Calculated properties

Task: estimate the r2SCAN+rVV10 result for a neutral Zn-on-Mg antisite (site 1 of 2) in Mg2SnZnO4 [Pm] (32-atom cell, from the pure elements).
Answer: formation energy 2.48 eV

Q: What does HSE06@PBE give for the (010) surface of Cd2SeTe [Pmn21] (8.9 Å film)?
A: The computed band gap is 2.00 eV.

Task: estimate the MS0 result for the (11-20) surface of IrRh2Pt [R-3m] (6.8 Å film).
Answer: work function 4.76 eV

Task: estimate the r2SCAN meta-GGA result for a neutral Rh vacancy (site 1 of 4) in Nb2Rh9Zn [P4/mmm] (48-atom cell).
Answer: density of states within about 0.4 eV of the Fermi level 0.823 states/eV per atom